Simulation summary

Crystal  Symmetry  Functional  Result
C₉H₈BrNTe  P1̄  rVV10  density 2.310 g/cm³; mean distance to the nearest neighbour 1.239 Å; lattice constant a 8.047 Å; lattice constant b 8.160 Å; lattice constant c 8.582 Å; mean distance from the Te site to its first shell of neighbours 2.047 Å
NiPtCuAl5  P4mm  r2SCAN  density 6.784 g/cm³; mean distance to the nearest neighbour 2.590 Å; lattice constant a 2.843 Å; lattice constant c 13.69 Å; mean distance from the Ni site to its 8 nearest neighbours 2.467 Å
Pb₂CdSnSe₄  P3m1  HSE06  density 5.551 g/cm³; mean distance to the nearest neighbour 2.786 Å; lattice constant a 4.285 Å; lattice constant c 18.09 Å; mean distance from the Sn site to its 4 nearest neighbours 2.982 Å
PdCuO₂  R3̄m  r2SCAN  density 7.561 g/cm³; mean distance to the nearest neighbour 1.959 Å; lattice constant a 2.929 Å; lattice constant c 17.91 Å; mean distance from the Cu site to its 6 nearest neighbours 1.982 Å
Ga₃N₂Sb  R3  r2SCAN  density 5.622 g/cm³; mean distance to the nearest neighbour 2.044 Å; lattice constant a 6.163 Å; lattice constant c 19.34 Å; mean distance from the Sb site to its 4 nearest neighbours 2.595 Å
MgPdGa  P2₁/c  r2SCAN  density 6.446 g/cm³; mean distance to the nearest neighbour 2.558 Å; lattice constant a 5.570 Å; lattice constant b 5.433 Å; lattice constant c 7.422 Å; β of the conventional cell 113.1 °
Ca₄PbBi₂O₂  Pmm2  r2SCAN  density 6.017 g/cm³; mean distance to the nearest neighbour 2.574 Å; lattice constant a 4.680 Å; lattice constant b 4.967 Å; lattice constant c 9.706 Å; mean distance from the Pb site to its 2 nearest neighbours 2.523 Å
BaHgSi  P63/mmc  PBEsol  density 7.145 g/cm³; mean distance to the nearest neighbour 2.921 Å; lattice constant a 4.514 Å; lattice constant c 9.641 Å; mean distance from the Hg site to its 3 nearest neighbours 2.606 Å